Calculated properties

We ran DFT-PBEsol on Pb3Zn2HgTe6 (C2/m, #12) and found that its E_form is -0.21 eV atom⁻¹.
We ran optB88-vdW on WVRh6 (P-6m2) (remark: doubtful: it includes the strain energy of another functional's geometry) and found that its E_form is -0.33 eV atom⁻¹.
We ran DFT (LDA) on K2ZrRuO6 (Fm-3m, #225) (remark: doubtful: it includes the strain energy of another functional's geometry) and found that its E_form is -2.30 eV atom⁻¹.
We ran RPA@r²SCAN on TaTiPd2 (P4mm, #99) and found that its E_form is -0.48 eV atom⁻¹.